When aqueous [Bi(OH)3] (trigonal pyramidal, singlet) is calculated with B3LYP-D4/C-PCM with no outer waters, the maximum harmonic frequency ω_max is 3768 cm^-1.